Simulation summary

reaction of W(CH3)5Cl with HCl to form W(CH3)4Cl2 and CH4 in the gas phase by ωB97X-D3(BJ) -> length of the newly formed W–Cl bond in the first product 2.30 angstrom, BO_Mayer(W–Cl) of the new bond in product 1 1.09, Hirshfeld charge q(W) in the first product 0.61 e, new H–C bond length in the second product 1.10 angstrom, H–C Mayer bond order in the second product (new bond) 1.00
WOCl4 + GeH4 → WH(O)Cl3 + GeH3Cl TS (ligand exchange, gas phase), reaction path with spin multiplicity 1 by ωB97X-D3(BJ) -> distance between the W and Cl atoms of the bond being broken 2.57 angstrom, W–Cl Mayer BO (bond being broken) 0.55, distance between the Ge and H atoms of the bond being broken 1.78 angstrom, Ge–H Mayer BO (bond being broken) 0.35, bond-forming W···H distance 1.79 angstrom, Mayer bond order of the incipient W···H bond 0.52